Calculations on tetragonal AlBe₂LiTe₄ (I4̄) with r2SCAN+rVV10 yield a calculated bandgap energy of 2.30 eV.
Calculations on NaCl-type BiSc with phonons alone in r2SCAN, at 300 K yield an electron MFP at room temperature of 28.9 nm.
Calculations on tetragonal PdTe₅ (P4/mmm) with GGA-PBEsol yield a volume per atom of 27.8 Å³/atom.
Calculations on tetragonal NaCsO (P4/nmm) with G0W0@r2SCAN (with r2SCAN's spin-orbit coupling added) yield a calculated min. direct gap (G0W0, incl. SOC) of 4.14 eV and a calculated difference between the direct and fundamental band gaps (G0W0+SOC) of 0.03 eV.